Calculated properties

crystal, space group, system, theory, remark, result
copper dialuminide, "I4/mcm, #140", B_i migration, PBEsol on rescaled r2SCAN geometries, not checked against measurements, migration barrier for diffusion along [001] (without zero-point energy) 0.29 eV; migration barrier for diffusion along [001] (with zero-point energy from r2SCAN) 0.27 eV
4-layer stack of H-MoTe2 in AbA BcB CaC BcB stacking, -, "registry given bottom first, anions in caps", optB86b-vdW, not checked against measurements, valence band maximum relative to the vacuum above -4.939 eV; conduction band minimum relative to the vacuum above -4.084 eV
4-layer stack of InSe in AbbA CaaC AccA CaaC stacking, -, "registry given bottom first, anions in caps", LDA, not checked against measurements; the LDA lacks long-range dispersion, interlayer binding energy (per interface) 9.94 meV/Å²
oxygen-vacancy–nitrogen complex near the interface of an amorphous Al2O3 film on amorphous In3GaZn2O8, -, "0.4 Å deep in a-Al2O3, measured from interface 1", HSE06, one site in one model; shallow levels aren't counted, stable charge with the Fermi level at the VBM of amorphous In3GaZn2O8 2 e; stable charge with the Fermi level at the CBM of amorphous In3GaZn2O8 -1 e
nickel, -, Hf_Ni, PBEsol, -, local moment on the solute -0.1 μB; change in the total moment from the defect -4.3 μB
gas-phase reaction MoO2Br2 + SiH3OH → MoO(OSiH3)(OH)Br2, -, "second reactant: a molecular model of a lone silanol, in its smallest model; surface modeled: silica", transition-state theory with Eckart tunneling on PW6B95-D3(BJ)//ωB97X-D3(BJ), not checked against measurements, "log10 of the rate constant in cm³ molecule⁻¹ s⁻¹ (100 °C, high-pressure limit) -23.3; log10 of the rate constant in cm³ molecule⁻¹ s⁻¹ (200 °C, high-pressure limit) -21.7; log10 of the rate constant in cm³ molecule⁻¹ s⁻¹ (300 °C, high-pressure limit) -20.6; log10 of the rate constant in cm³ molecule⁻¹ s⁻¹ (400 °C, high-pressure limit) -19.7"
a-In-Zn-O (cation ratio In:Zn = 1:5), -, "O atom (bonded to 4 Zn at 1.95 to 2.33 Å), quenched structure 2, no defects", HSE06 on r2SCAN geometries, such values missed their lab check; a learned potential made the glass, quadrupole coupling C_Q of ¹⁷O 3.09 MHz
HfO2 (Pca2₁) doped with Si at 3.12% of the cation sublattice, -, "σ = 0, Hf31SiO64 SQS (one configuration), monodomain, direction 1 = longest axis, direction 3 = +P defined from the fluorite structure", LDA, not checked against measurements, "piezoelectric constant d33 -2.3 pm/V; piezoelectric constant d31 -2.9 pm/V; piezoelectric constant d32 -1.8 pm/V; piezoelectric constant d15 -3.5 pm/V; piezoelectric constant d24 8.7 pm/V; piezoelectric constant d33,f of a clamped film (along c) -3.87 pm/V"
amorphous SiO2 with 4.1 OH per nm², -, "reaction O-Si(nPr)Cl2* + H2O → O-Si(nPr)Cl(OH)* + HCl (co-reactant's ligand exchange; following O-H* + Si(nPr)Cl3 → O-Si(nPr)Cl2* + HCl; the grafted Si is bonded to one O of the surface), 1.45 nm² cell", transition-state theory on ωB97M-V//r2SCAN+rVV10 with a CCSD(T) cluster correction, r2SCAN+rVV10 missed its lab check on barriers; a lower path may exist; one patch of a glass that a learned potential made, "log10 of the rate of crossing the barrier in s⁻¹ (from the gas at 1 Torr, per free site, 100 °C) -5.3; log10 of the rate of crossing the barrier in s⁻¹ (from the gas at 1 Torr, per free site, 200 °C) -3.9; log10 of the rate of crossing the barrier in s⁻¹ (from the gas at 1 Torr, per free site, 300 °C) -3.0; log10 of the rate of crossing the barrier in s⁻¹ (from the gas at 1 Torr, per free site, 400 °C) -2.4; log10 of the rate constant of crossing the barrier in s⁻¹ (from the adsorbed state, 100 °C) -0.5; log10 of the rate constant of crossing the barrier in s⁻¹ (from the adsorbed state, 200 °C) 2.0"
bare Mo(110) substrate, -, "ordered monolayer of the phosphonic acid C6H7O3P (R-PO(OH)2 → RPO3H* + ½ H2, R = phenyl), 4.09 molecules/nm², 2 per cell", rev-vdW-DF2, this kind of calculation missed its lab check, "monolayer thickness (from the uncoated surface's top atom to the molecules', not counting H) 7.3 Å"
SiF3CH3* → CH3* + SiF3* reaction on silicon-terminated PtSi(011) (axes b < a < c), -, -, harmonic transition-state theory on optB88-vdW//rev-vdW-DF2, the same calculation in rev-vdW-DF2 missed its lab check on barriers, "log10 of the forward rate constant in s⁻¹ (200 °C) -6.6; log10 of the forward rate constant in s⁻¹ (300 °C) -3.4; log10 of the forward rate constant in s⁻¹ (400 °C) -1.2; log10 of the backward rate constant in s⁻¹ (300 °C, per site at unit coverages) -11.8; log10 of the reaction probability per collision from the gas (300 °C) -15.8"
a-InGaZnO (In:Ga:Zn = 1:3:6), -, "Ga atom (bonded to 4 O; 3.59 Å from the defect) at an O vacancy holding one H (charge +1; as H on metal; the missing O was bonded to 1 Ga and 3 Zn; nearest metals Zn at 1.7 Å, Zn at 1.9 Å, Zn at 2.2 Å, Ga at 2.9 Å and Zn at 2.9 Å)", HSE06 on r2SCAN geometries, such values missed their lab check; a learned potential made the glass, quadrupole coupling C_Q of ⁷¹Ga 12.1 MHz
CH2CHCH adsorbed on Al/Ni-terminated NiAl(110), -, -, rev-vdW-DF2, this method missed its lab check, formation energy (against CH4(g) and H2(g)) 3.38 eV
BPSG dielectric containing three boron and two phosphorus atoms per 14 silicon atoms (represented by Si28B6P4O75), -, "one Kr atom, lowest-energy site in one cell, centered 2.9 Å from the nearest atom of the pristine glass, shortest contact Kr–O 3.12 Å", r2SCAN on r2SCAN+rVV10 geometries, not checked against measurements; the glass is a bond-switching model, "solution energy (from the free gas, negative if bound) 0.12 eV"
"gaseous tricarbonyl(2,3-dimethylbutadiene)ruthenium (Ru(dmbd)(CO)3)", -, "O atom (bonded to C; one of 3 alike), free molecule", r2SCAN ΔSCF on r2SCAN+rVV10 geometries, "its lab check passed, but lacked some of these elements", "core-level O 1s binding energy (from the vacuum level, calibrated to one measured line) 539.18 eV; core-level O 1s binding-energy shift (relative to O bonded to 2 H in gaseous H2O) -0.72 eV; initial-state part of the O 1s shift (relative to O bonded to 2 H in gaseous H2O) 1.87 eV; final-state (screening) part of the O 1s shift (relative to O bonded to 2 H in gaseous H2O) -2.59 eV"
"clean GaN(000-1) 2x2, Ga adatom model", -, "reaction N2H4(g) → N2H3* + H* (dissociative adsorption; N2H3 goes to the Ga adatom and H to the N rest atom) at an adatom and the nearest rest atom (bare Ga and bare N), slab model with a 1.05 nm² lateral cell", HSE06-D3(BJ)//r2SCAN+rVV10, not checked against measurements, adsorption energy before reaction (negative if bound) -1.90 eV; reaction energy (from the separated reactants to the product) -3.01 eV
dissociation of adsorbed Ta(C2H5)Cl4 into adsorbed TaCl4 and C2H5 on the Al-terminated Al3Ta(110) surface, -, -, rev-vdW-DF2, this method missed its lab check, activation barrier from the adsorbed reactant 0.40 eV
3C-carborundum, -, "Cl_C, lowest formation energy configuration for each q", HSE06, not checked against measurements, transition level above the valence band top at a hydrostatic volume change of -1.5% (+2/+1) 1.884 eV; transition level above the valence band top at a hydrostatic volume change of +1.5% (+2/+1) 1.876 eV; transition level above the valence band top at -2% biaxial strain in the (001) plane (+2/+1) 1.789 eV; transition level above the valence band top at +2% biaxial strain in the (001) plane (+2/+1) 1.706 eV; transition level above the valence band top at -1% strain under uniaxial stress along [110] (+2/+1) 1.810 eV; transition level above the valence band top at +1% strain under uniaxial stress along [110] (+2/+1) 1.834 eV
isolated S⁰–Ga⁰ atom pair, -, "lowest-energy state found, zero impact parameter, as a function of c.m. collision energy", scalar-relativistic LDA, not checked against measurements, distance of closest approach (at 1000 eV) 0.4939 Å; distance of closest approach (at 3000 eV) 0.3278 Å
a shorted capacitor of wurtzite Al0.67Sc0.33N (0001) between Al-ended RuAl(001) electrodes, -, "8 cation planes thick, ordered alloy with zigzag chains of the rarer cation, CsCl-type RuAl strained to fit the film, abrupt single-domain model", r2SCAN+rVV10, the same calculation in HSE06 missed its lab check; the electrode is strained by up to 5.5%, electron barrier (interface that the polarization points away from) 0.78 eV; electron barrier (interface that the polarization points toward) 0.82 eV; hole barrier (interface that the polarization points away from) 2.53 eV; hole barrier (interface that the polarization points toward) 2.49 eV
gas-phase ion-pair formation e⁻ + BMe2(OH2) → BMe2⁻ + H2O⁺ + e⁻, -, -, ωB97M-V//ωB97X-D3(BJ), not checked against measurements, thermochemical threshold energy at 0 K 12.61 eV
H2O(ads) on Rh(211), -, -, rev-vdW-DF2, this method missed its lab check on binding energies, harmonic free energy of adsorption at 10 Pa (200 °C) 0.38 eV; harmonic free energy of adsorption at 10 Pa (300 °C) 0.58 eV; harmonic free energy of adsorption at 10 Pa (400 °C) 0.78 eV
acetic acid adsorbed on bare monoclinic HfO2(-111), -, "coverage 0.76 per nm², reacted: split into C2H3O2 (on Hf) and H (on O), 1 O-H bond opened", RPBE-D3//r2SCAN+rVV10, other products may be lower, reactive adsorption energy from the gas (negative if exothermic) -2.26 eV
aluminium nitride, -, As_Al, r2SCAN with HSE06 band edges, such peaks were too low in GaN, emission peak if radiative (hole capture at charge 0) 1.84 eV